Simulation summary

With r2SCAN+rVV10, we obtain for GdBr2Cl [C2/m, #12] an effective hole mass 4° away from the [101] direction of 0.89 mₑ, a [10$\bar{1}$] hole mass of 5.3 mₑ and a m$_h$* (∥ b) of 7.4 mₑ.
Calculations on Ba$_2$AuInO$_4$ [No. 123] with DFT-r2SCAN yield an effective hole mass parallel to the ab plane of 0.64 mₑ.
With r2SCAN+U, we obtain for ScCrO3 [Pnma] a m$_h$* (∥ b) of 4.2 mₑ, a hole effective mass along a of 5.1 mₑ and a hole effective mass along c of 7.2 mₑ.
Calculations on CsPaWO6 [Imma] with DFT-r2SCAN yield a m$_h$* (∥ b) of 2.4 mₑ, a hole effective mass along a of 5.2 mₑ and a hole effective mass along c of 6.5 mₑ.